1. Pt3Nb2 [I4/mmm, no. 139]: PBEsol lowest Γ-point phonon frequency excluding acoustic modes (imaginary reported as negative) 73.96 cm⁻¹
2. Cs2BaMnBr6 [P-3m1]: PBEsol shear modulus (VRH average) 5.66 GPa, Hill Young's modulus E_H 14.01 GPa, C11 16.30 GPa, C12 5.34 GPa, C13 3.05 GPa, C33 25.72 GPa
3. Sn2Pd2SeS5 [Cm, no. 8]: DSH calculated bandgap 2.36 eV
4. TaTe4 [P4/mcc, no. 124]: BEEF-vdW (remark: without LO-TO splitting) top zone-centre optical mode 171 cm⁻¹
5. RuMnHf2 [Fm-3m, no. 225]: revTPSS atomic volume 15.9 Å³ per atom
6. Li2CdSnBr6 [R3], +1.5% biaxial strain in the (10-10) plane: HSE06 atomic volume 28.4 Å³ per atom
7. ZnO [P3m1, no. 156], (0001) in-plane biaxial strain of +2.4%: QSGW calculated E_g^dir 3.711 eV [observed: unstrained ZnO (wurtzite, P63mc): band gap = 3.2 eV]
8. MoTaS3Te [P3m1, no. 156]: SCAN+rVV10 atomic volume 20.2 Å³ per atom